ThLiCsS₃ (Cmcm, No. 63); r2SCAN+rVV10; nearest neighbours (Li–S) 2.42 Å; nearest neighbours (Th–S) 2.79 Å; nearest neighbours (Cs–S) 3.55 Å
LaPdIn2 (Cmcm); DFT-r2SCAN; nearest neighbours (Pd–In) 2.81 Å; nearest neighbours (La–Pd) 3.07 Å
Al₂Cr₃B₂ (Cmmm, No. 65); DFT-r2SCAN; nearest neighbours (B–B) 1.75 Å; nearest neighbours (Cr–B) 2.18 Å; nearest neighbours (Al–B) 2.26 Å; nearest neighbours (Cr–Al) 2.62 Å
ordered In₁.₅Ga₀.₅F₃ (Fm3̄m, No. 225); DFT-r2SCAN; nearest neighbours (Ga–F) 1.90 Å; nearest neighbours (In–F) 2.55 Å
Ti4VGa3 (I4/mmm); DFT-r2SCAN; nearest neighbours (Ti–Ga) 2.68 Å; nearest neighbours (Ti–V) 2.69 Å
Zn₇Ni₄La₃ (C2/m, No. 12); DFT-r2SCAN; nearest neighbours (Ni–Zn) 2.45 Å; nearest neighbours (La–Ni) 2.81 Å
α-NpNa₂O₄; r2SCAN+U; nearest neighbours (Np–O) 1.89 Å; nearest neighbours (Na–O) 2.34 Å
ordered W₀.₇₅Mo₂.₂₅Ge (Pm, No. 6); DFT-r2SCAN; nearest neighbours (Mo–Mo) 2.46 Å; nearest neighbours (W–Mo) 2.47 Å; nearest neighbours (Mo–Ge) 2.75 Å
InZn₃Ti₄ (P4/mmm, No. 123); DFT-r2SCAN; nearest neighbours (Ti–Zn) 2.77 Å; nearest neighbours (Zn–In) 2.83 Å
C₁₂H₁₄N₂O₃S (P1̄, No. 2); r2SCAN+rVV10; nearest neighbours (H–N) 1.02 Å; nearest neighbours (C–H) 1.08 Å; nearest neighbours (C–N) 1.32 Å; nearest neighbours (C–C) 1.38 Å; nearest neighbours (O–S) 1.43 Å; nearest neighbours (C–O) 1.46 Å
Zn₃PtPd₄ (Pmmm, No. 47); DFT-r2SCAN; nearest neighbours (Pd–Zn) 2.59 Å; nearest neighbours (Pd–Pt) 2.67 Å
Pb₃B₃O₁₀N (Pnma, No. 62); DFT-r2SCAN; nearest neighbours (N–O) 1.25 Å; nearest neighbours (B–O) 1.36 Å; nearest neighbours (Pb–O) 2.29 Å
FeLa₁₅Ge₉ (P6₃mc, No. 186); DFT-r2SCAN; nearest neighbours (La–Fe) 2.33 Å; nearest neighbours (La–Ge) 3.09 Å
ZrBi₃Ag₃S₈ (R3̄m, No. 166); DFT-r2SCAN; nearest neighbours (Zr–S) 2.60 Å; nearest neighbours (Ag–S) 2.75 Å; nearest neighbours (Bi–S) 2.82 Å
Ba5Sr2Zn (Pbam); DFT-r2SCAN; nearest neighbours (Sr–Zn) 3.50 Å; nearest neighbours (Ba–Zn) 3.53 Å; nearest neighbours (Ba–Ba) 4.29 Å
PdNa₃O₄ (P2/c, No. 13); DFT-r2SCAN; nearest neighbours (Pd–O) 1.95 Å; nearest neighbours (Na–O) 2.26 Å